Simulation summary

Calculations on CsSc₄SnO₂Te₂ (space group #164) with r²SCAN yield a formation energy of -1.59 eV per atom.
Calculations on CsZr₃CoP₂S₂ (space group #166) with PBEsol yield a formation energy of -1.45 eV per atom.